Simulation summary

compound & space group & system & method & remark & result \\
\hline
tetragonal PtRu8 & I4/mmm & - & PET-OMat-S (machine-learned potential) & - & volume 14.0 Å³/atom \\
CsCl-type RuAl & - & shear strain of +4.5% between the [001] and [110] directions & AM05 & - & density of states within about 0.2 eV of the Fermi level 0.768 states/eV per atom; mean Fermi velocity 5.675 10⁵ m/s; energy relative to the unstrained cell 11.97 meV/atom; shear stress 6.513 GPa \\
rhombohedral Ga2Al5As4Bi3 & R3m & - & DFT-r2SCAN & - & bulk modulus 58 GPa \\
SrCaCu2As2 & P-3m1 & -1.5% uniaxial strain along [0001] & DFT-PBEsol & - & density of states within about 0.2 eV of the Fermi level 0.099 states/eV per atom; energy relative to the unstrained cell 1.314 meV/atom; uniaxial stress, positive in tension -1.112 GPa \\
ZrPdAg & I4mm & - & DFT-r2SCAN & - & elastic constant C13 100.7 GPa; elastic constant C33 234.0 GPa; elastic constant C44 58.44 GPa; Poisson's ratio (Hill average) 0.340 \\
tetragonal ordered Ca0.5Sr0.5TiO3 & I-42m & P = 4 GPa & evGW0@r2SCAN & - & calculated band gap 4.28 eV \\
monoclinic Ge4Si5C3 & Pm & P = 12 GPa & GFN1-xTB (tight binding) & - & volume 15.7 Å³/atom \\
tetragonal HfMn2Ni9 & P4/mmm & - & PET-OMat-S (machine-learned potential) & - & elastic constant C44 120.0 GPa; Poisson's ratio (Hill average) 0.286; longitudinal speed of sound in a polycrystal 5.484 km/s; transverse speed of sound in a polycrystal 3.001 km/s; elastic Debye temperature 437.5 K \\
CI3F & Pnma & - & r2SCAN+D3(BJ) & - & volume 32.0 Å³/atom \\
tetragonal FeCuAl & P4/nmm & AFM ↑↓↑↓ & DFT-r2SCAN & doubtful & energy relative to the parallel start 536.6 meV per Fe atom \\
tetragonal GeS2 & I-42d & +2% equibiaxial strain in (100), other strain components zero & PBEsol+D3(BJ) & - & calculated smallest direct gap 2.413 eV \\
Sc5AlGaN7 & R3m & -0.5% biaxial strain in the (0001) plane & DFT-r2SCAN & - & energy relative to the unstrained cell 1.018 meV/atom; mean in-plane stress, positive in tension -2.686 GPa \\